{"compound": "HfSe8Zr3", "space_group": "No. 166", "method": "rVV10", "calculated band gap [eV]": 0.22}
{"compound": "GeO2", "space_group": "No. 122", "system": "neutral He in an interstitial position (He_i), supercell size: 24 atoms, chemical potential limit: Ge-rich", "method": "r2SCAN meta-GGA", "formation energy [eV]": 0.26}
{"compound": "InGa5PAs5", "space_group": "P2", "system": "O substituting for As (site 3 of 3), 1 in 10", "method": "MACE-MPA-0+D3(BJ) (machine-learned potential)", "substitution energy [eV]": -1.48}
{"compound": "CaS4Sb2", "space_group": "No. 1", "method": "r2SCAN meta-GGA", "calculated widest gap near the Fermi level [eV]": 1.447, "calculated gap between filled and empty levels [eV]": 1.447}
{"compound": "λ-MnO2(001) slab", "system": "d_slab = 8.0 Å", "method": "HSE06 hybrid DFT", "remark": "not the ground state", "ionization energy [eV]": 7.44}
{"compound": "WFeIr2", "space_group": "I4/mmm", "system": "(100) surface, 7.7 Å film", "method": "GGA-PBEsol", "surface energy [J/m²]": 3.49}
{"compound": "Hf5Zn(010) slab", "space_group": "No. 65", "system": "d_slab = 19.4 Å", "method": "HISS", "work function [eV]": 3.63}
{"compound": "CI2Y2", "space_group": "No. 166", "system": "Ge substitutional on C (Ge_C), 1-in-7 replacement", "method": "r²SCAN+D3(BJ)", "substitution energy [eV]": -0.53}